Computed values

vdW-DF2 gives the (110) face of tetragonal LaPdSi [I4<sub>1</sub>md] (12.0 Å slab) a workfunction of 3.44 eV.

r2SCAN predicts that the (11-20) face of trigonal Ni<sub>2</sub>AuSn<sub>2</sub> [P3m1] (8.5 Å slab) has a workfunction of 4.66 eV.

HISS predicts that the (10-10) surface of GdNiAl [P-62m] (17.7 Å film) has a workfunction of 2.93 eV.

PBEsol predicts that the (311) surface of IrPt3 [Pm-3m] (11.7 Å film) has a workfunction of 5.57 eV.

HSE06 predicts that a film, in (10-10) orientation, of RuCoCu (thickness of about 9 Å, with substitution of the outermost Cu by Pd) (remark: doubtful) has a workfunction of 4.43 eV.

r2SCAN predicts that the (11-20) face of rhombohedral SrCa<sub>2</sub>Mg<sub>2</sub>Ga<sub>2</sub> [R-3m] (9.7 Å slab) has a workfunction of 3.30 eV.

HSEsol gives the (010) face of orthorhombic TaNb<sub>2</sub>Mo<sub>3</sub> [Amm2] (6.4 Å slab) a workfunction of 3.72 eV.

rev-vdW-DF2 gives the (100) face of tetragonal IrRh<sub>2</sub>Zn [I-4m2] (7.6 Å slab) a workfunction of 5.24 eV.

PBEsol predicts that the (001) face of tetragonal BaCrS<sub>2</sub> [P4/nmm] (9.0 Å slab) has a workfunction of 3.06 eV.

HSE12s+SOC predicts that the (001) surface of NbSi [P213] (10.0 Å film) has a workfunction of 3.99 eV.

HSE06 predicts that the (11-20) face of hexagonal CaPtAs [P-6m2] (4.2 Å slab) has a workfunction of 3.89 eV.

HSE06 predicts that the (010) face of monoclinic Pt<sub>3</sub>Cu<sub>7</sub> [C2/m] (5.6 Å slab) (remark: doubtful) has a workfunction of 4.83 eV.

r2SCAN predicts that a film, in (110) orientation, of TaNiAl<sub>2</sub> (film thickness ~8 Å, plane indexed on the ordered lattice, Ti replacing the outermost Al atoms) has a workfunction of 4.44 eV.

r2SCAN predicts that the (001) surface of IrAl3 [Cmcm] (16.9 Å film) has a workfunction of 4.35 eV.

HSE06 gives the (110) face of tetragonal Sc<sub>4</sub>Pd<sub>5</sub>Ag [P4/mmm] (7.0 Å slab) a workfunction of 3.85 eV.

PBEsol gives the (001) face of triclinic Ag<sub>4</sub>Al<sub>5</sub> [P-1] (13.5 Å slab) a workfunction of 4.47 eV.

PBEsol+SOC gives a film, in (110) orientation, of Co<sub>2</sub>Pt (~7 Å thick ({100} of the parent cubic lattice), outermost Co replaced by Fe) a workfunction of 5.03 eV.

r²SCAN+rVV10 gives the (010) surface of Fe2PtNi4 [Cm] (3.9 Å film) a workfunction of 4.46 eV.

PBEsol predicts that the (11-20) face of hexagonal MoAs (molybdenum monoarsenide) [P-6m2] (8.3 Å slab) has a workfunction of 4.58 eV.

WC gives the (100) face of orthorhombic CaAuIn [Pnma] (7.3 Å slab) a workfunction of 2.15 eV.

PBEsol predicts that a (100) film of Y2RhSi2 (about 13 Å thick (on the ordered crystal's own axes), with La for the outermost Y) has a workfunction of 2.92 eV.

r²SCAN-L gives the (001) surface of Sc2SbSe [Pnma] (20.2 Å film) a workfunction of 2.46 eV.

LDA gives a sheet of TiSe2 [P63/mmc] (2 layers) (remark: doubtful) a workfunction of 5.91 eV.

PBEsol gives the (100) face of monoclinic TiMo<sub>8</sub> [C2/m] (18.0 Å slab) a workfunction of 4.08 eV.

HSE06 predicts that the (101) surface of Hf3Fe2In [P4/mmm] (11.7 Å film) has a workfunction of 3.55 eV.

r2SCAN predicts that the (110) face of tetragonal RhCo<sub>4</sub> [I4/mmm] (7.2 Å slab) has a workfunction of 4.45 eV.

PBEsol gives the (100) face of tetragonal Zr<sub>2</sub>PdH<sub>2</sub> [I4/mmm] (9.5 Å slab) a workfunction of 3.94 eV.

PBEsol predicts that a film, in (100) orientation, of MgY<sub>2</sub>S<sub>3</sub> (~8 Å thick ({110} of the parent cubic lattice), outermost Y replaced by Dy) has a workfunction of 2.96 eV.

HSE06 gives a film, in (001) orientation, of Ag<sub>4</sub>Cu (thickness ≈ 11 Å, indexed as {103} in the underlying tetragonal cell, Pd substituted for the outermost Ag) a workfunction of 4.65 eV.

SOGGA predicts that the (101) surface of HfTi2Al4 [I4/mmm] (12.4 Å film) has a workfunction of 4.43 eV.

SCAN+rVV10 gives the (110) surface of ScSbSe [P4/nmm] (13.4 Å film) a workfunction of 3.94 eV.

PBEsol gives the (110) face of monoclinic Bi<sub>3</sub>Te<sub>2</sub>Se<sub>2</sub> [C2/m] (4.2 Å slab) a workfunction of 4.57 eV.